Relaxed structures from a DFT study of the gas-phase protolysis Rh(CH2CHCHCH2)Cp + CH3OH → Rh(CH2CHCHCH2)(CH3O) + CpH

They can include metastable forms and fragments. Learned potentials proposed many of the starting structures.

The products' complex (10 C, 15 H, 1 O and 1 Rh atoms, singlet), relaxed in ωB97X-D3(BJ):
27
pbc="F F F"
Rh -0.569 0.02 0.028
C -2.363 -1.163 -0.245
H -3.21 -1.037 0.432
H -2.587 -1.014 -1.306
C -1.291 -1.971 0.173
H -1.299 -2.455 1.155
C -0.057 -1.934 -0.564
H 0.83 -2.406 -0.135
C 0.036 -1.086 -1.688
H -0.784 -0.998 -2.408
H 1.032 -0.938 -2.112
C 2.495 -0.389 0.688
H 2.844 -1.219 1.306
C 1.375 0.507 1.051
H 0.98 0.624 2.061
C 1.187 1.41 0.011
H 0.641 2.349 0.114
C 2.266 1.19 -1.024
H 2.939 2.068 -1.029
C 2.997 -0.02 -0.506
H 3.815 -0.512 -1.039
C -2.669 1.573 1.419
H -3.019 0.734 2.056
H -2.84 2.506 1.991
H -3.33 1.61 0.529
O -1.313 1.468 1.097
H 1.896 1.083 -2.057
